Crystal & Symmetry & System & Theory & Remark & Result \\
\hline
hydroxylated rutile SnO2(110), with 4.7 terminal OH and 4.7 bridging OH per nm² & - & ordered monolayer of the aminosilane C14H16F17NSi (O-H* + R-SiMe2(NMe2) → O-SiMe2R* + HNMe2, R = 1H,1H,2H,2H-perfluorodecyl), 3.11 molecules per nm², 2 per cell & rev-vdW-DF2 & not checked against measurements; sensitive to the slab's thickness & energy change per molecule on reaction of the gas with the uncoated surface (negative if energy is released) -0.82 eV; monolayer formation energy per unit area from the uncoated surface and the gas (negative if favourable) -2.6 eV/nm² \\
P-site-doped AlP (F-43m) with 3.8×10²⁰ Si atoms per cm³ (1.56% of that sublattice) & - & regular array of uncharged dopant atoms, r2SCAN-optimized cell of the undoped host, site point group -43m, spin-orbit effects omitted & r2SCAN & not checked against measurements; another form is close in energy, and other methods may prefer it; its carriers are neither clearly free nor bound & total magnetization per dopant atom 0.97 μB; Si local moment 0.12 μB; spin moment on the atoms adjacent to Si 0.06 μB \\
α-cristobalite SiO2(101) with 4.9 single silanols per nm² & - & band of the antisymmetric C-H stretch of CH3 bonded to Si (6 modes per cell) at the reacting site before the step O-SiMe3* + AlCl3 → O-AlCl2* + SiMe3Cl (earlier: SiMe3(NMe2) binds at O-H and loses NMe2 as HNMe2), 1.6 nm² cell & PBEsol & such values missed their lab check in r2SCAN+rVV10 & harmonic band position averaged over modes with intensities as weights 3036 cm⁻¹ \\
A-La$_2$O$_3$ & - & $\mathrm{C_{O}}$ center, net spin moment: 1 μB for charge +1, 2 μB for charge 0, metastable defect configuration for charge +1 & DD-r2SCAN + one-dimensional multiphonon theory with HSE06 coupling & one charge is never the lowest (negative U); a lower electronic state was found; the host also self-traps holes; depends on where the coupling is taken; such values missed their lab check badly, and real capture can be far faster & hole-capture cross section of the 0 charge state at 300 K, direct multiphonon process 7.7e-23 cm² \\
InP & F$\bar{4}$3m & Sb on P's site at the In core of the 90° Shockley partial, Burgers vector 1/6⟨112⟩, line along ⟨110⟩, glide plane (111), core structure: glide set, with the double-period reconstruction, one defect per 16.7 Å of line & dielectric-dependent r2SCAN hybrid on r2SCAN geometries & the same calculation in r2SCAN missed its lab check in Si; the core shifts or is rebuilt, so it depends on the defects' spacing; includes the potential of a charged line, which depends on the cell & binding energy to the dislocation, positive if they attract, Fermi level 64% of the way up the gap, charge +2 at the core and 0 in the bulk 0.44 eV \\
gas-phase abstraction ScCp2Cl + H → ScCp2 + HCl & - & - & ωB97M-V//ωB97X-D3(BJ) & this method missed its lab check on transition metals' reaction enthalpies & ΔH of reaction at 298 K 49.2 kJ mol⁻¹; ΔG$_r$ at 1 bar and 100 °C 33.8 kJ mol⁻¹; ΔG$_r$ at 1 bar and 200 °C 30.6 kJ mol⁻¹; ΔG$_r$ at 1 bar and 300 °C 27.6 kJ mol⁻¹; ΔG$_r$ at 1 bar and 400 °C 24.9 kJ mol⁻¹ \\
indium zinc oxide (amorphous, 1 In per 3 Zn) & - & O atom (bonded to 4 Zn; 3.18 Å from the defect) at an O vacancy with one H 3.2 Å away (charge -1; as H on metal; the missing O was bonded to 4 Zn; the metals nearest to the vacant site are Zn at 1.5 Å, Zn at 1.6 Å, Zn at 2.0 Å, Zn at 2.7 Å and Zn at 3.2 Å) & r2SCAN & such values missed their lab check; a learned potential made the glass; it may ionize in a larger cell; metals trap two of the electrons, and in HSE06 such forms are almost never as stable as charge +1 & ¹⁷O quadrupole coupling constant (C_Q) -2.49 MHz; η$_Q$ 0.74 \\
gallium zinc oxide (amorphous, 5 Ga per 1 Zn) & - & O atom (bonded to 3 Ga at 1.84 to 1.98 Å), pristine, quenched model 5 & LAK on r2SCAN geometries & such values missed their lab check; a learned potential made the glass; the sign means little, as η is near 1 & ¹⁷O quadrupole coupling constant (C_Q) 4.22 MHz \\